* FeSb₂ [#58], -2.25% biaxial strain in the (010) plane: PBEsol E_strain 18.01 meV atom⁻¹, average in-plane stress (tensile positive) -6.973 GPa
* Al₂Ni [#164]: LDA formation enthalpy -0.3 eV/atom
* CoDyLi [#62]: PBE formation enthalpy 0.0 eV/atom
* PtZrS₄ [#12]: PBE+D3(BJ) (remark: without LO-TO splitting) highest Γ-point phonon frequency 343 cm-1
* LiHSbNbO6 [R3]: r2SCAN calculated electronic band gap 3.2 eV
* Li₅NCl₂ [#166], +0.75% uniaxial strain along [1-100]: PBEsol (remark: without LO-TO splitting) highest Γ-point phonon frequency 655 cm-1
* PdPtSi₄ [#166]: PBE N(E) within ~0.2 eV of EF 0.460 states/eV per atom
* Zn₂AsBr [#160]: LDA (remark: without LO-TO splitting) highest Γ-point phonon frequency 270 cm-1
* SnTi₃ [#221]: PBEsol atomic volume 17 Å^3/atom
* WO₂ [#205]: PBEsol N(E) within ~0.4 eV of EF 0.975 states/eV per atom
* ZrSiC₂ [#160], +0.8% uniaxial strain along [0001]: rSCAN me* 0.51 m_e
* AlLaO₃ [#74], +3.6% biaxial strain in the (001) plane: r2SCAN+D4 calculated electronic band gap 4.2 eV [measured: unstrained AlLaO3 (amorphous): band gap = 5.6 eV]
* NbTaLi₂O₆ [#5], +3.6% uniaxial strain along [010]: r2SCAN calculated electronic band gap 4.2 eV
* α-cristobalite SiO₂ [#92]: r2SCAN calculated electronic band gap 6.3 eV [measured: SiO2 (phase not stated): band gap = 9.0 eV (300 K)]
* HfGe₂TiO₈ [#12], +2% biaxial strain in the (010) plane: HSE06 calculated minimum direct band gap 3.074 eV
* SiMo4Ge7 [Pm], +0.5% biaxial strain in the (001) plane: rev-vdW-DF2 atomic volume 16 Å^3/atom
* CoPdB [#69]: SCAN magnetic moment per atom 0.5 μB per atom
* CdMgAg₄La₂ [#123]: r2SCAN atomic volume 24 Å^3/atom
* Li2MnOF3 [C2/m]: r2SCAN maximum site-projected spin moment 3.790 μB
* ScAlN2 [Cm], -0.5% biaxial strain in the (010) plane: PBE me* 0.81 m_e
* double perovskite Ba2FeMoO6 [Fm-3m]: vdW-DF-cx calculated electronic band gap 0.0 eV
* Pb₃La₅ [#193]: SCAN (remark: doubtful: it includes the strain energy of another functional's geometry) formation enthalpy -0.8 eV/atom [measured: formation enthalpy = -575.7 kJ/mol (direct isoperibol calorimetry)]
* Zr₃Y [#221]: PBE mass density 6.050 g/cm³, average distance from each atom to its closest neighbor 3.277 Å, cell parameter a 4.634 Å, Y-site bond length averaged over the 12 nearest neighbours 3.277 Å
* NiYGe₃ [#65]: PBEsol atomic volume 18 Å^3/atom